zinc-blende SiGe (space group F-43m) by PET-OMAD-S (machine-learned potential) → bulk modulus B 77 GPa
O4 Si1 Sn1 (space group Cmmm) by DFT-PBEsol → bulk modulus B 241 GPa